{"compound": "hexagonal wurtzite GaN containing scandium on 33.3% of cation sites, arranged as whole columns along [0001]", "system": "single-domain configuration, supercell of Ga32Sc16N48, σ_ij = 0 for all components", "method": "DFT-LDA", "remark": "the same calculation in r2SCAN+rVV10 missed its lab check", "piezoelectric strain constant d33 [pm/V]": 11.1, "piezoelectric strain constant d31 [pm/V]": -4.5, "piezoelectric strain constant d15 [pm/V]": -4.0, "d33,f of a substrate-clamped film along the c axis [pm/V]": 6.54}
{"compound": "Zn/Si co-substituted wurtzite AlN with cation-site fractions of 8.33% Zn and 8.33% Si", "system": "stress-free, Al40Zn4Si4N48 SQS supercell, one configuration, monodomain", "method": "DFT (PBEsol)", "remark": "the same calculation in r2SCAN+rVV10 missed its lab check", "piezoelectric strain constant d33 [pm/V]": 5.7, "piezoelectric strain constant d31 [pm/V]": -2.4, "piezoelectric strain constant d15 [pm/V]": -3.2, "d33,f of a substrate-clamped film along the c axis [pm/V]": 4.20}
{"compound": "Y,Ta-codoped polar orthorhombic HfO2 (Pca2₁) with 3.12% Y and 3.12% Ta on the cation sites", "system": "at zero stress, single quasirandom Hf30YTaO64 supercell without domain walls, tensor axes: 1 long axis, 3 along P (P = 0 in fluorite)", "method": "HSE06 hybrid DFT", "remark": "not checked against measurements", "piezoelectric strain constant d33 [pm/V]": -1.7, "piezoelectric strain constant d31 [pm/V]": -4.3, "piezoelectric strain constant d32 [pm/V]": -1.4, "piezoelectric strain constant d15 [pm/V]": -3.5, "piezoelectric strain constant d24 [pm/V]": 5.6, "d33,f of a substrate-clamped film along the c axis [pm/V]": -3.24}
{"compound": "Sr/Zr co-substituted wurtzite GaN with cation-site fractions of 12.5% Sr and 12.5% Zr", "system": "stress-free, Ga36Sr6Zr6N48 SQS supercell, one configuration, monodomain", "method": "HSE06 hybrid DFT", "remark": "the same calculation in r2SCAN+rVV10 missed its lab check", "piezoelectric strain constant d33 [pm/V]": 6.0, "piezoelectric strain constant d31 [pm/V]": -2.8, "piezoelectric strain constant d15 [pm/V]": -4.0, "d33,f of a substrate-clamped film along the c axis [pm/V]": 3.73}
{"compound": "orthorhombic Pca2_1 ZrO2 with Gd and Ti on 12.5% and 6.25% of the cation sites and compensating V_O on 3.12% of the O sites", "system": "at zero stress, single quasirandom Zr26Gd4Ti2O62 supercell without domain walls, tensor axes: 1 long axis, 3 along P (P = 0 in fluorite)", "method": "r2SCAN meta-GGA", "remark": "not checked against measurements; the polar phase is strongly distorted", "piezoelectric strain constant d33 [pm/V]": -0.8, "piezoelectric strain constant d31 [pm/V]": -1.6, "piezoelectric strain constant d32 [pm/V]": -0.8, "piezoelectric strain constant d15 [pm/V]": 0.3, "piezoelectric strain constant d24 [pm/V]": 11.4, "d33,f of a substrate-clamped film along the c axis [pm/V]": -1.54}
{"compound": "wurtzite Al0.67Sc0.33N with Ca on 4.17% of the cation sites and O on 4.17% of the anion sites", "system": "stress-free, Al30Sc16Ca2N46O2 SQS supercell, one configuration, monodomain", "method": "r2SCAN meta-GGA", "remark": "the same calculation in r2SCAN+rVV10 missed its lab check", "piezoelectric strain constant d33 [pm/V]": 29.1, "piezoelectric strain constant d31 [pm/V]": -10.1, "piezoelectric strain constant d15 [pm/V]": -2.2, "d33,f of a substrate-clamped film along the c axis [pm/V]": 14.99}
{"compound": "wurtzite AlN with In on 16.7% of the cation sites, with the dopants confined to every second basal plane", "system": "stress-free, Al40In8N48 cell, single domain", "method": "r2SCAN meta-GGA", "remark": "the same calculation in r2SCAN+rVV10 missed its lab check", "piezoelectric strain constant d33 [pm/V]": 4.7, "piezoelectric strain constant d31 [pm/V]": -2.1, "piezoelectric strain constant d15 [pm/V]": -3.4, "d33,f of a substrate-clamped film along the c axis [pm/V]": 3.49}
{"compound": "Pca2₁ HfO2 with 6.25% Ni on cation sites, compensated by vacancies on 3.12% of O sites", "system": "at zero stress, single quasirandom Hf30Ni2O62 supercell without domain walls, tensor axes: 1 long axis, 3 along P (P = 0 in fluorite)", "method": "r2SCAN+rVV10", "remark": "not checked against measurements", "piezoelectric strain constant d33 [pm/V]": -1.1, "piezoelectric strain constant d31 [pm/V]": -1.4, "piezoelectric strain constant d32 [pm/V]": -1.9, "piezoelectric strain constant d15 [pm/V]": -0.9, "piezoelectric strain constant d24 [pm/V]": 7.4, "d33,f of a substrate-clamped film along the c axis [pm/V]": -2.19}